Crystal; Symmetry; Case; Method; Result
ScNb3O6; P6322; temperature: 300; Boltzmann equation in r2SCAN; "r2SCAN direction-averaged lattice thermal conductivity κL at room temperature 26.1 W/m·K; worst-direction phonon thermal conductivity kph at room temperature (Boltzmann transport, r2SCAN) 11.65 W/m·K; max-to-min anisotropy ratio of the phonon thermal conductivity at room temperature from r²SCAN BTE calculations 2.86; mean phonon Γ/ω at room temperature (r2SCAN BTE) 0.65 %; relative coherence contribution to the lattice thermal conductivity at room temperature (BTE, r2SCAN) 1.56 %"
NiAs-type VP; P63/mmc, No. 194; -; DFT (r2SCAN); "58.4 nm reflectivity calculated with time-dependent DFT 37.7 %; 30.4 nm reflectivity calculated with time-dependent DFT 0.09 %; attenuation length at a wavelength of 58.4 nm from time-dependent DFT 12.5 nm; attenuation length at a wavelength of 30.4 nm from time-dependent DFT 43.3 nm"
monoclinic Ti4N3; C2/m, No. 12; (001) surface; DFT (r2SCAN); work function Φ 3.40 eV
tetragonal LiIn2AsS2; I-4m2, No. 119; -; hybrid DFT (HSE06); "calculated direct band gap 1.55 eV; bandgap calculated with spin–orbit coupling (SOC) 1.48 eV; ρ_calc 4.22 g/cm3; formation energy with respect to competing phases 31 meV/atom"
orthorhombic Cu3In; Cmcm, No. 63; -; DFT (LDA); calculated band gap 0.00 eV
hexagonal Ta2V3Ge; P63/mmc, No. 194; -; phonons alone in r2SCAN, at 300 K; 300 K mean free path of conduction electrons 1.4 nm
monoclinic RaIn4Se7; Pc, No. 7; -; DFT (r2SCAN); calculated band gap 1.53 eV
orthorhombic LiMgGa; Pnma, No. 62; (201) surface; DFT (r2SCAN); work function Φ 2.95 eV